Simulation summary

tetragonal Y3RuZn2 (P4/mmm)
functional: DFT-r2SCAN
lowest zone-centre optic mode frequency (negative when imaginary): 72.78 cm^-1